Within r2SCAN, Sr2RhAu3Ge4 (P-4m2, No. 115) is found to have a states at the Fermi level of 0.46 per eV per atom.